Simulation summary

In2Al4PSb5 in Cm by MACE-MPA-0 (machine-learned potential) => frequency of the lowest Γ-point optical mode (negative values denote imaginary frequencies) 40.37 cm^-1
hexagonal Hf₄MgN₂O in P6̄m2 by SevenNet-0 (machine-learned potential) => frequency of the lowest Γ-point optical mode (negative values denote imaginary frequencies) -191.2 cm^-1
tetragonal BaLi₂O₂ (barium lithium oxide) in I4₁/amd by rigid-ion Morse (force field) => frequency of the lowest Γ-point optical mode (negative values denote imaginary frequencies) -86.32 cm^-1
orthorhombic NaGaSe₂ (sodium gallium selenide) in Ibam by PET-OMat-S+D3(BJ) (machine-learned potential) => frequency of the lowest Γ-point optical mode (negative values denote imaginary frequencies) 77.69 cm^-1
tetragonal intermetallic Hf₂ZnAl in P4/mmm by DFT (PBEsol) => frequency of the lowest Γ-point optical mode (negative values denote imaginary frequencies) 91.41 cm^-1
YTaNi2Sn2 in R3m by MACE-MPA-0 (machine-learned potential) => frequency of the lowest Γ-point optical mode (negative values denote imaginary frequencies) 89.47 cm^-1
monoclinic Be₂Si₂PAs₃ in C2 by SevenNet-l3i5 (machine-learned potential) => frequency of the lowest Γ-point optical mode (negative values denote imaginary frequencies) 132.4 cm^-1
La2RhCuB2N2 in P-4m2 by HSE06 hybrid DFT => frequency of the lowest Γ-point optical mode (negative values denote imaginary frequencies) 112.6 cm^-1
Pt5Pd3 in R-3m by EAM (force field) => frequency of the lowest Γ-point optical mode (negative values denote imaginary frequencies) 74.68 cm^-1
monoclinic CsGeH in P2₁/m by DFT (PBEsol) => frequency of the lowest Γ-point optical mode (negative values denote imaginary frequencies) 51.09 cm^-1
rhombohedral Sc₂InO (scandium indium oxide) in R3̄m by MACE-MPA-0 (machine-learned potential) => frequency of the lowest Γ-point optical mode (negative values denote imaginary frequencies) 94.74 cm^-1
cubic Na₃VTe₄ (sodium vanadium telluride) in I4̄3m by DFT (PBEsol) => frequency of the lowest Γ-point optical mode (negative values denote imaginary frequencies) 54.90 cm^-1